At the r²SCAN+rVV10 level, the (112) surface of Sr2CaWO6 (space group P21/c) shows a surface energy per unit area of 1.36 J m⁻².